Simulation summary

m-zirconium dioxide, tantalum substitutional on zirconium paired with a silicon substitutional on zirconium, in its lowest form at each charge; HSE (remark: not checked against measurements); minimum eigenvalue of the elastic dipole tensor P(q = -1), electron chemical potential at the VBM (positive for a defect that expands the host) -6.5 eV; intermediate principal value of the elastic dipole tensor (positive = expansive) for charge state -1, Fermi level at the VBM 3.0 eV; maximum eigenvalue of the elastic dipole tensor P$_{ij}$ for q = -1 and E$_F$ = E$_{VBM}$ (positive = expansive) 7.6 eV
pristine InP(110), band of the Hf-P stretch of P bonded to Hf and three In (mixed with the symmetric Hf-Cl stretch of Cl bonded to Hf and In; motion of the slab's own bonds; one mode per cell) at the reacting site after the step HfCl4 → HfCl3* + Cl*, 1.5 nm² cell; GGA-PBEsol (remark: not checked against measurements; the product may have lower forms); I$_{IR}$ per cell (E ⊥ surface) 2.9 km/mol
bare Ge(100), with buckled dimers (p(2×2)), O atom (bonded to C; O-C 1.14 Å; one of 5 alike) of intact adsorbed dicobalt hexacarbonyl tert-butylacetylene, coverage 0.78 per nm²; r2SCAN ΔSCF on r2SCAN+rVV10 geometries (remark: its lab check passed, but had no case like this; partly dissociated, with a bond stretched by over 18%; less sure, as electrons probably drifted into a level that the hole pulls down); O 1s BE (vs. E$_{vac}$ of the adsorbate-free surface, one-point calibration to experiment) 538.26 eV
magnesium aluminum oxide spinel, tantalum substitutional on magnesium; HSE; distance between Ta and its nearest neighbor O in the 0 charge state 1.98 Å; Ta off-site displacement, q = 0 0.36 Å; distance between Ta and its nearest neighbor O in the -1 charge state 1.92 Å; Ta off-site displacement, q = -1 0.41 Å; distance between Ta and its nearest neighbor O in the -2 charge state 1.98 Å; Ta off-site displacement, q = -2 0.45 Å